Simulation summary

Calculations on C10H8N2O7P2Sn3 (P-1, no. 2) with r2SCAN+rVV10 shifted to the HSE06 gap yield an onset of direct absorption at 1 per μm of 2.86 eV, a calculated onset above band gap of 0.17 eV, an onset of direct absorption at 10 per μm of 3.63 eV, a direct absorption at 589 nm of 0.00 per μm and an efficiency of an ideal solar cell 0.5 μm thick by direct absorption of 5.3 %.
Calculations on InPS2Se2 (P1, no. 1) with r2SCAN+rVV10 yield an electron mass (at 20° from the normal to the ab plane) of 0.74 m_e, an electron mass (at 7° from a) of 1.3 m_e and an electron mass (at 18° from b) of 1.5 m_e.
Calculations on CdI2-type VI2 (P-3m1) with r2SCAN+U+rVV10 yield a shear modulus of 12.2 GPa, a Young's modulus of 30.6 GPa, a Poisson ratio of 0.25, a density of 5.18 g/cm³, a hydrostatic bulk modulus of 18.2 GPa and a universal anisotropy index of 2.5. Experimentally, it has a density of 5.25 g/cm³ (X-ray density) and a bulk modulus of 27.4 GPa.
With r2SCAN+rVV10 shifted to the HSE06 gap, we obtain for C12H10BiI3N2 (P-1, no. 2) a calculated onset above band gap of 0.03 eV, an onset of direct absorption at 10 per μm of 3.09 eV, a direct absorption at 589 nm of 0.00 per μm and an efficiency of an ideal solar cell 0.5 μm thick by direct absorption of 7.7 %.
Calculations on C2CoY (Amm2, no. 38) with r2SCAN yield an elastic constant (C11) of 233 GPa, an elastic constant (C12) of 81.2 GPa, an elastic constant (C13) of 97.9 GPa, an elastic constant (C22) of 410 GPa, an elastic constant (C23) of 174 GPa and an elastic constant (C33) of 339 GPa.
With r2SCAN, we obtain for Y2Cu2In (P4/mbm) a shear modulus of 32.9 GPa, a Young's modulus of 86.5 GPa, a Poisson ratio of 0.31, a density of 6.61 g/cm³, a hydrostatic bulk modulus of 77.5 GPa and a universal anisotropy index of 0.33.
With r2SCAN, we obtain for CaAg2RuF8 (P2/m) a field gradient Vzz (Ru) of 16.5 ×10²¹ V/m², a field gradient's asymmetry (Ru) of 0.20, a quadrupole coupling size (Ru) of 183 MHz and a highest NQR line (Ru) of 54.6 MHz.
Calculations on F5FeK2 (C2/m, no. 12) with r2SCAN+U yield a shear modulus of 22.6 GPa, a Young's modulus of 57.1 GPa, a Poisson ratio of 0.26, a density of 3.19 g/cm³, a hydrostatic bulk modulus of 39.3 GPa and a universal anisotropy index of 0.13. When F5FeK2 (orthorhombic, Pn2_1a, Pna21) is measured, the density is 3.16 g/cm³ (measured density).
With r2SCAN+rVV10, we obtain for BrClHPu (R3m, no. 160) a distance to the next valence band of its spin of 0.00 eV.
With r2SCAN, we obtain for AlF3 (Pm-3m) an electron density of states mass of 0.57 m_e, an effective density of conduction states at 300 K of 1.1e+19 per cm³, a distance to the next conduction band of 4.35 eV, a hole mass of 2.9 m_e, a hole density of states mass of 14 m_e and an effective density of valence states at 300 K of 1.3e+21 per cm³.
With r2SCAN+rVV10, we obtain for BrFIRb3 (C2/m, no. 12) a formation energy of -2.1 eV/atom.
With r2SCAN, we obtain for Na2BeB2O5 (C2/c) an electron density of states mass of 0.56 m_e, an effective density of conduction states at 300 K of 1.1e+19 per cm³, a distance to the next conduction band of 1.65 eV, a hole mass of 8.3 m_e, a hole density of states mass of 14 m_e and an effective density of valence states at 300 K of 1.3e+21 per cm³.
With r2SCAN+rVV10 shifted to the HSE06 gap, we obtain for CsRbLiI3 (Cmcm) a refractive index at 589 nm (along a) of 1.83, a refractive index at 589 nm (along b) of 1.85 and a refractive index at 589 nm (along c) of 1.83.
With r2SCAN, we obtain for Ca3Cu8Ni (R-3m, no. 166) a states at the Fermi level of 0.46 per eV per atom.
With r2SCAN+U, we obtain for F4Mn3O2 (P42/mnm, no. 136) a bulk modulus of 104 GPa.
Calculations on CaRh3GaGe (P-6m2) with r2SCAN yield a nearest neighbours (Rh–Ge) of 2.46 Å, a nearest neighbours (Rh–Ga) of 2.47 Å and a nearest neighbours (Ca–Ge) of 3.26 Å.
With r2SCAN, we obtain for V2Ru (Cmcm) a mean Bader charge (V) of 0.66 e and a mean Bader charge (Ru) of -1.31 e.
With r2SCAN+rVV10, we obtain for C6H2Br2N2O (P212121, no. 19) an electron effective mass of 4.90 m_e.
With r2SCAN+rVV10 shifted to the HSE06 gap, we obtain for CsAuUS3 (Cmcm) a calculated onset above band gap of 0.12 eV, an onset of direct absorption at 10 per μm of 2.51 eV, a direct absorption at 589 nm of 0.00 per μm and an efficiency of an ideal solar cell 0.5 μm thick by direct absorption of 11.7 %.
With r2SCAN+SOC, we obtain for AsH5K4O16S3 (P-1, no. 2) a valence spin splitting of 0.00 meV, a valence spin splitting coefficient α of 0.00 eV Å, a conduction spin splitting of 0.00 meV and a conduction spin splitting coefficient α of 0.00 eV Å.
Calculations on Cu3Au3Ga (P63/m) with r2SCAN yield an interband ε2 (0.5 eV) of 159, an interband ε2 (0.75 eV) of 66, an interband ε2 (1 eV) of 39, an interband ε2 (1.25 eV) of 22, an interband ε2 (1.5 eV) of 13 and an interband ε2 (2 eV) of 7.3.
With r2SCAN+rVV10, we obtain for Cl6EuFr2Rb (R-3m, no. 166) a mean Bader basin volume (Fr) of 46.9 Å³, a mean Bader basin volume (Rb) of 26.6 Å³, a mean Bader basin volume (Eu) of 16.6 Å³ and a mean Bader basin volume (Cl) of 36.8 Å³.
With r2SCAN, we obtain for PdPtZr4 (Cmmm, no. 65) a reflectance (450 nm) of 58 %, a reflectance (550 nm) of 60 %, a reflectance (633 nm) of 62 % and a reflectance (650 nm) of 62 %.
Calculations on NbRhAl (P63/mmc) with r2SCAN yield a field gradient Vzz (Al) of 0.69 ×10²¹ V/m², a field gradient's asymmetry (Al) of 0.00, a quadrupole coupling size (Al) of 2.44 MHz and a highest NQR line (Al) of 0.732 MHz.